First-principles data

formula  space group  case  functional  remark  result
V_O near the SiO2/relaxed Si0.25Ge0.75(001) interface  -  0.1 Å into the Si0.25Ge0.75 from interface 1, total charge +1, reaction: Si-H-Si → Si-Si + H on a nearby anion  r²SCAN + transition-state theory with a kT/h prefactor  one path at one site in one model; not checked against measurements  log10 k_f (k_f in s⁻¹, ZPE-corrected) at 125 °C -10.4; log10 k_f (k_f in s⁻¹, ZPE-corrected) at 400 °C -0.7
tetragonal Ru2Al3  #139  Ga diffusion via vacancies, substituting for Ru, as a complex with a vacant Ru site  PBEsol on r²SCAN geometries  the same calculation in r2SCAN missed its lab check; an upper bound  activation energy of diffusion at a fixed vacancy concentration 2.90 eV
β-Ga2O3  #12  Mg–In defect pair (Mg_{Ga}–In_{Ga}), charge 0, spin 1/2, on the Ga site with 6 O at a mean 2.00 Å and the Ga site with 6 O at a mean 2.00 Å, about C1 symmetry, nucleus: Ga with 4 O at 1.81 to 1.91 Å, 1.91 Å from the atom with the most spin  hybrid DFT (HSE06)  the isotropic part lacks core polarization  gallium-69 contact hyperfine constant -77.6 MHz; axial hyperfine coupling constant b of ⁶⁹Ga (with A∥ = a + 2b) 2.22 MHz
a-In–Ga–Zn–O with cation ratio In:Ga:Zn = 1:1:2  -  O atom (bonded to 2 In and 2 Zn; 3.01 Å from the defect) at interstitial H (charge -1; as a hydroxyl; nearest metals Zn at 2.5 Å, Zn at 2.6 Å, Zn at 2.6 Å, Zn at 2.6 Å and In at 2.7 Å)  LAK on r²SCAN geometries  such values missed their lab check; a learned potential made the glass; it may ionize in a larger cell; metals trap two of the electrons, and in HSE06 such forms are almost never as stable as charge +1; includes a lasting rearrangement of the glass  NQCC C_Q for ¹⁷O 1.88 MHz
cubic MgO  #225  vacancy-mediated F diffusion on the O sublattice, path: the lowest for long-range travel, charge +3  DFT (r2SCAN)  the pair may not be bound; not checked against measurements  lowest principal value of the elastic dipole difference, saddle point minus orientation-averaged ground state (positive = expansive) -1.8 eV; middle eigenvalue of ΔP = P_saddle − ⟨P_ground state⟩, with ⟨ ⟩ the average over orientations (positive for lattice expansion) 6.4 eV; largest principal value of the saddle-point elastic dipole tensor relative to the orientationally averaged ground-state dipole tensor (positive for lattice expansion) 14.0 eV
tetragonal (P42/nmc) Hf0.75Zr0.25O2 with Ti on 3.12% of the cation sites  -  stress-free, one quasi-random Hf23Zr8TiO64 cell  DFT-PBEsol  the same calculation in r2SCAN+rVV10 missed its lab check; functionals disagree widely  mean static dielectric constant at fixed strain 72.3; lowest principal static dielectric constant at constant strain 18.9; intermediate principal static dielectric constant (strain-clamped) 98.5; highest principal component of the static clamped-strain permittivity 99.5
In-site-doped In2O3 (Ia-3) with [Se]/([Se] + [In]) = 3.12% (9.5×10²⁰ cm⁻³)  -  periodic supercell, dopant charge state q = 0, site next to 6 O, undoped r2SCAN cell parameters, site point group 1, SOC not included  TASK on r²SCAN geometries  the same calculation in HSE06 missed its lab check; another form is close in energy, and other methods may prefer it  calculated doping-induced band gap change between the host-like band edges 0.093 eV
B adatom on Ti(0001)  -  -  r²SCAN+rVV10  not checked against measurements; the adatom is metastable, as it's lower once it enters or rearranges the surface  adatom adsorption energy E_ads (gas-phase atom as zero, negative if bound) -5.472 eV
p(2×2)-O on Ir(111) at a quarter monolayer in fcc hollows  -  band of the bend of CH bonded to two C and Ru (the 3rd highest in wavenumber of 7 such; one mode per cell) at the reacting site after the step RuCp2 → C10H9Ru* + H* (RuCp2 dissociates at a C-H bond of a ring), cell area 1.0 nm²  rev-vdW-DF2  not checked against measurements; the product may have lower forms  I_IR per cell (E ⊥ surface) 0.0 km/mol
gas-phase reaction BMe2(SiCl3) → BMe2 + SiCl3  -  -  a collision-limit estimate on CCSD(T)//PBE0-D3(BJ)  not checked against measurements  log₁₀ of the upper-bound high-pressure-limit rate coefficient in s⁻¹ at 200 °C -21.9; log₁₀ of the upper-bound high-pressure-limit rate coefficient in s⁻¹ at 300 °C -14.6; log₁₀ of the upper-bound high-pressure-limit rate coefficient in s⁻¹ at 400 °C -9.6
a shorted capacitor of wurtzite AlN (0001) between Ru(0001) electrodes  -  8 cation planes thick, hcp Ru strained to fit the film, abrupt single-domain model, with 2/3 N added for each outermost cation at its top interface, polarized away from the top interface, planes counted from the interface that the polarization points away from  r²SCAN+rVV10  not checked against measurements  plane-resolved DOS at E = E_F in cation plane no. 1 0.0043 per eV per cation; plane-resolved DOS at E = E_F in cation plane no. 2 0.00039 per eV per cation; plane-resolved DOS at E = E_F in cation plane no. 3 4.2e-05 per eV per cation; plane-resolved DOS at E = E_F in cation plane no. 4 1.1e-05 per eV per cation; plane-resolved DOS at E = E_F in cation plane no. 5 4.2e-05 per eV per cation; plane-resolved DOS at E = E_F in cation plane no. 6 0.00039 per eV per cation
hexagonal La2O3  P-3m1  Ge on La's site next to N on O's site, charge +3, spin 1/2, on the O site with 4 La at a mean 2.39 Å, about C1 symmetry, nucleus: O with 1 N at 1.35 Å and 5 La at 2.76 to 3.17 Å, 1.35 Å from the atom with the most spin  hybrid DFT (HSE06)  -  ¹⁷O A_iso -29.8 MHz; ¹⁷O anisotropic HFCC A_aniso (A∥ = A_iso + 2A_aniso) -52.0 MHz; electric quadrupole interaction constant eQV_zz/h of O-17 -11.2 MHz; asymmetry parameter η 0.80; Voronoi atomic spin population ρ 0.298 electrons; s contribution to the site's PAW-sphere spin magnetisation 0.005 electrons
W(110) (clean)  -  band of the C-O stretch of CO bonded to Mo (the 3rd highest in wavenumber of 3 such; one mode per cell) at the reacting site after the step Mo(CO)6 → Mo(CO)5* + CO*, cell area 1.1 nm²  DFT-PBEsol  such values missed their lab check in r2SCAN+rVV10; the product may have lower forms  harmonic frequency ω 1971 cm-1
As dangling bond backed by two Ga and one As, near the Al2O3/As-terminated GaAs(001) interface  -  1.2 Å into the GaAs from interface 1, the upper As-terminated (001) face of GaAs against Al2O3, total charge 0, reaction: As-H → bare As + H in a nearby bond  r²SCAN + harmonic transition-state theory  one path at one site in one model; the products have a lower arrangement; only H's modes are counted; no tunnelling; not checked against measurements  reverse H/D kinetic isotope effect at 125 °C 1.7; reverse H/D kinetic isotope effect at 400 °C 1.5
a regular Al-O bond near the interface of Al2O3 on GaN(0001)  -  1.1 Å into the amorphous Al2O3 from interface 2, the N face, (000-1), of GaN against Al2O3, total charge 0, reaction: Al-O + H2 → Al-H + H-O  HISS  one path at one site in one model; not checked against measurements  IS energy referenced to the separated reactants, neutral site and gas-phase H2 0.75 eV; energy of the transition state with respect to the neutral site plus free H2 2.44 eV; FS energy referenced to the separated reactants, neutral site and gas-phase H2 2.04 eV
α-cristobalite SiO2(101) surface with 4.9 single silanol groups per nm²  -  gain peak (mostly the antisymmetric deformation of CH3 bonded to N) in the infrared difference spectrum (after less before, reacting groups only, field normal to the surface, 20 cm-1 line width) of the step Zn-O-H* + Hf(NMe2)4 → Zn-O-Hf(NMe2)3* + HNMe2 (earlier: ZnMe2 binds at O-H and loses Me as CH4, then H2O replaces the grafted group's Me with OH, releasing CH4), cell area 1.6 nm²  r²SCAN+rVV10  not checked against measurements; the product may have lower forms  gain in integrated IR intensity per cell, taken as that of one line of matching height 17 km/mol
α-Al2O3  R-3c  Fe on Al's site, charge +1, 2 unpaired electrons, no free-carrier scattering, 1e20 defects/cm³  r²SCAN + T-matrix and Boltzmann transport  this method missed its lab check on dopants that give free carriers; the defect's scattering is probably a little low; leaves out scattering by the defect's spin or reorientation; the change in the bonds probably reaches beyond the atoms calculated  phonon thermal conductivity normal to the c-axis at 300 K 35.0 W/mK; lattice thermal conductivity along the c axis at 300 K 36.5 W/mK
diamond (C)  -  Si–N defect pair (Si_{C}–N_{C}), charge 0, spin 1/2, about Cs symmetry, nucleus: C with 4 C at 1.48 to 1.55 Å, 1.48 Å from the atom with the most spin, mean of 2 alike  r²SCAN on HSE06 geometries  -  Voronoi atomic spin population ρ -0.006 electrons
2H-MoSe2  P63/mmc  Co on Mo's site  hybrid DFT (HSE06)  this method missed its lab check  lowest stable defect charge state -2 e
tetragonal ordered Mg0.5Zn0.5Se  #115  Mn interstitial, chemically ordered alloy  hybrid DFT (HSE06)  a lower state may be missing; less sure for a partly filled d or f shell; the host's gap may be too narrow; this method missed its lab check  (2+/1+) double donor level above the valence band 2.15 eV; (2+/1+) double donor level below the conduction band 0.79 eV
clean InP(110)  -  reaction PH2C(CH3)3(g) → PHC(CH3)3* + H* (dissociative adsorption; PHC(CH3)3 goes to the In atom and H to the P atom) at two top atoms that face each other across a trough (bare In and bare P), 1.47 nm² cell  transition-state theory on HSE06-D3(BJ)//r²SCAN+rVV10  r2SCAN+rVV10 missed its lab check on barriers  log10(k_f/s⁻¹) at 400 °C starting from the adsorbed pre-reaction complex 8.2; log10(k_f/s⁻¹) at 550 °C starting from the adsorbed pre-reaction complex 9.0; log10(k_f/s⁻¹) at 700 °C starting from the adsorbed pre-reaction complex 9.6
amorphous InGaZnO4 generated with a cooling rate of 3 K/ps  -  Ga atom (bonded to 5 O; 2.13 Å from the defect) at an O vacancy (charge +2; the missing O was bonded to 3 Ga; nearest metals Ga at 1.6 Å, Ga at 2.1 Å, Ga at 2.7 Å, Ga at 2.7 Å and In at 3.2 Å)  DFT (r2SCAN)  such values missed their lab check; a learned potential made the glass; includes a lasting rearrangement of the glass  nuclear quadrupole coupling constant C_Q of ⁷¹Ga -23.5 MHz; electric field gradient asymmetry parameter 0.63
wurtzite Al0.86Sc0.14N(0001) film sandwiched between two Rh(111) electrodes under short-circuit boundary conditions  -  8-cation-layer monodomain film, zigzag-chain ordering of the minority cation, abrupt interfaces, face-centered cubic rhodium strained to match  LDA on r²SCAN+rVV10 geometries  not checked against measurements  electric field in the film perpendicular to the interfaces (positive in the polarisation direction) 0.5 MV/cm
gas-phase insertion reaction of SiF2 with MoBr4 giving Mo(SiBrF2)Br3  -  -  r²SCAN-D4//ωB97X-D3(BJ)  the same calculation in ωB97M-V missed its lab check on activation energies; a lower saddle may exist  enthalpy of the transition state at 298 K relative to the separated reactants for step 2 of 2 on the triplet pathway -80.4 kJ mol⁻¹
a-In–Ga–Zn–O with cation ratio In:Ga:Zn = 2:1:1  -  O atom (bonded to 2 In and 2 Ga; 3.08 Å from the defect) at an O vacancy (charge 0; the missing O was bonded to 1 In, 2 Ga and 1 Zn; nearest metals Ga at 1.6 Å, Ga at 1.6 Å, In at 2.2 Å, Zn at 2.4 Å and In at 3.7 Å)  DFT (r2SCAN)  such values missed their lab check; a learned potential made the glass  NQCC C_Q for ¹⁷O -3.05 MHz; electric field gradient asymmetry parameter 0.56
amorphous Ga-Zn-O with Ga:Zn = 2:1  -  O atom (bonded to 3 Ga; 3.43 Å from the defect) at an O vacancy with one H 2.5 Å away (charge -1; as H on metal; the missing O was bonded to 2 Ga and 2 Zn; the metals nearest to the vacant site are Zn at 1.6 Å, Ga at 2.1 Å, Ga at 2.2 Å, Zn at 2.4 Å and Ga at 3.6 Å)  LAK on r²SCAN geometries  such values missed their lab check; a learned potential made the glass; metals trap two of the electrons  NQCC C_Q for ¹⁷O 6.19 MHz
reaction Ni(iPr-dad)2* → Ni(iPr-dad)* + iPr-dad* on Al/Ni-terminated NiAl(110) precovered with 1.8 CH3CH(CH2)CH3 per nm²  -  1.64 nm² cell, iPr-dad: 1,4-diisopropyl-1,4-diazabutadiene  r²SCAN+rVV10//rev-vdW-DF2  the same calculation in rev-vdW-DF2 missed its lab check on clean surfaces' barriers; DFT didn't follow the whole path; the clean surface's value is doubtful  transition-state destabilisation relative to the clean surface, both energies referenced to the gas (positive = less stable) 0.23 eV
bare TiN (100) substrate  -  surface N atom (bonded to 5 Ti, and to Al of the adsorbate; level with the adsorbate-free surface's top heavy atom) beside the adsorbed product of the step AlMe2Cl → AlMeCl* + Me*, surface concentration Γ = 0.86 nm⁻²  PBEsol ΔSCF on r²SCAN+rVV10 geometries  its lab check passed, but had no case like this; the program warned about the relaxation's electronic state; the product may have lower forms  N 1s core-level binding energy relative to E_F (calibrated against one experimental peak) 397.31 eV; ΔE_B(N 1s) relative to the substrate line -0.13 eV
gaseous SbH2(NHtBu)  -  name: (tert-butylamido)dihydridoantimony  binary-encounter-Bethe (BEB) theory on Hartree-Fock orbitals with an ωB97M-V threshold  not checked against measurements  E(σ_max) for electron-impact ionization 70 eV
the gas-phase ligand exchange Ti(CH3)Cl3 + SiH2Cl2 → TiH(CH3)Cl2 + SiHCl3  -  -  transition-state theory with Eckart tunneling on r²SCAN-D4//ωB97X-D3(BJ)  not checked against measurements  log10 rate constant (cm3 molecule-1 s-1, 100 °C, high-P limit) -31.5; log10 rate constant (cm3 molecule-1 s-1, 200 °C, high-P limit) -28.0; log10 rate constant (cm3 molecule-1 s-1, 300 °C, high-P limit) -25.7; log10 rate constant (cm3 molecule-1 s-1, 400 °C, high-P limit) -24.1
cleavage of SiH2I2* into SiHI2* + H* on a NiSi2(111) slab terminated by Si and pre-covered by 1.7 PF3 per nm²  -  surface cell area 1.15 nm²  harmonic transition-state theory on r²SCAN+rVV10//rev-vdW-DF2  the same calculation in rev-vdW-DF2 missed its lab check on clean surfaces' barriers; an adsorbed state may be short-lived  log10(k_f/s⁻¹) at 200 °C 7.3; log10(k_f/s⁻¹) at 300 °C 8.2; log10(k_f/s⁻¹) at 400 °C 8.9; 300 °C reverse rate constant per site at unit coverages, log10(k/s⁻¹) -2.3
initially bare Cu(111), then modified (added N: 6.1 per nm²)  -  recoil ejection of CuN from the surface, kick along the outward normal to the group CuN as a whole with ligands that it shared with its neighbours, which has 5 Cu-Cu, 1 Cu-N and 3 N-Cu bonds to the surface and whose Cu is outermost, 0.66 nm² cell at 0 K  r²SCAN molecular dynamics  this method missed its lab check on differences between elements' cohesive energies; the threshold for a recoil of one of its atoms alone could be quite different  threshold recoil energy (at which the Cu leaves as Cu) 8.23 eV